1. ZrO₂ in the amorphous state, reaction Zr-O + CH3OH → Zr-OCH3 + H-O of one molecule with one Zr-O bond, product structure, from one representative bond of length 2.13 Å between the attacked Zr (bound to 6 O) and the departing O (bound to 3 Zr, at 110° and 143° to the bond): r2SCAN+rVV10 (remark: a learned potential made the glass; other bonds change too; the molecule splits at another bond first; the attacked bond doesn't fully break) net atomic charge on the attacked Zr (Bader) 2.59 e, Bader charge on the leaving O atom -1.34 e, Bader charge on the O atom of the molecule -1.22 e, Bader charge q(H) of the transferred atom 0.63 e
2. tetragonal STO, Os-for-Ti substitution, charge +1, spin 3/2, about C1 symmetry, nucleus: O with 1 Os at 1.93 Å, 1 Ti at 2.05 Å and 2 Sr at 2.66 to 2.76 Å, 1.93 Å from the atom with the most spin, mean of 2 alike: r2SCAN on HSE06 geometries (remark: some of the distortion may be the host's own) ¹⁷O NQCC -3.88 MHz, site spin magnetisation (Voronoi-cell integration) 0.167 electrons
3. the reaction CH* → C* + H* on Ir(111) precovered with 9.7 O per nm², 1.03 nm² cell: optB88-vdW//rev-vdW-DF2 (remark: the same calculation in rev-vdW-DF2 missed its lab check on clean surfaces' barriers; the barrier may be too high, as the path starts above the reactants' lowest state; the layer rearranges into a higher form than its reference, and a lower one may exist; the search may have missed a lower arrangement of the layer) transition-state destabilization relative to the clean surface, both energies referenced to the gas (positive = less stable) 1.67 eV
4. the reaction WOF* → WF* + O* on Si-terminated tetragonal WSi2(112) precovered with 9.6 F per nm², 1.24 nm² cell: RPBE//rev-vdW-DF2 (remark: this method puts whole depositions too far uphill; the surface itself rearranges; the layer rearranges into a higher form than its reference, and a lower one may exist; may include a further rebuilding of the surface) reaction energy E_rxn, non-interacting separate adsorbates 0.13 eV